Simulation summary

MACE-MPA-0 (machine-learned potential) gives Nd2O6VZn (space group P4/mmm) a lowest zone-center optical phonon frequency (negative if imaginary) of -122.0 cm⁻¹. PET-MAD-S 1.6 (machine-learned potential) gives AlGa4InN6 (space group P3m1) (-3% uniaxial strain along [0001], other dimensions held) a strain energy per atom of 12.66 meV/atom and a σ (uniaxial, tension positive) of -11.54 GPa. vdW-DF-cx predicts that Li5O5Ta (space group C2/m) (+0.75% uniaxial strain along [100]) has a computed band gap Eg of 3.73 eV. Experiment gives unstrained HfO2 (monoclinic, P21/c) a band gap of 5.7 eV. PBE predicts that hafnium(IV) oxide (space group P42/nmc) (+1.5% biaxial strain in the (001) plane) has a computed band gap Eg of 4.39 eV. MACE-MPA-0 (machine-learned potential) gives Mg3SeTe2 (space group P-6m2) a heat of formation of -0.88 eV per atom. WC gives tetragonal WSi2 (space group I4/mmm) (-2% uniaxial strain along [100]) a DOS within ~0.2 eV of EF of 0.097 states/eV per atom. PBE+D3(BJ) gives F8GeSn (space group C2/m) (+2% uniaxial strain along [010]) a length of lattice vector a of 9.226 Å, a b-axis lattice constant of 4.088 Å, a lattice parameter c of 7.938 Å, a volumetric mass density of 4.206 g/cm³, an average nearest-neighbor distance of 1.864 Å and a minimum first-shell distance around Sn of 1.892 Å. PBE gives Al2O6PbSr (space group P4/mmm) (remark: doubtful: the average over energy may be far from the value at the Fermi level itself, and can even change the other way) a DOS within ~0.2 eV of EF of 0.665 states/eV per atom.